DFT results

Gd-doped rocksalt GaN with 8.33% of the cation sites substituted, stress-free, one quasi-random Ga44Gd4N48 cell / PBEsol (remark: not checked against measurements) / lattice constant a 4.306 Å
hcp Ru / r²SCAN / a 2.7041 Å / lattice parameter c 4.2623 Å; vs observed: a = 2.704, c = 4.281 Å (293 K)
polar orthorhombic (Pca21) Hf0.5Zr0.5O2, (001) film at +1% biaxial strain, one quasi-random Hf16Zr16O64 cell / LDA (remark: not checked against measurements) / lattice constant a 5.250 Å / b-axis lattice parameter 5.047 Å / lattice constant c 4.980 Å
layered h-AlN (constrained flat) doped with 8.33 cat.% Be and with O on 8.33% of the anion sites, stress-free, one quasi-random Al44Be4N44O4 cell / PBEsol (remark: not checked against measurements) / lattice constant a 3.273 Å / lattice constant c 4.140 Å